When PbSb2O6 (space group P-31m) is calculated with MACE-MPA-0 (machine-learned potential), the B_0 is 88 GPa.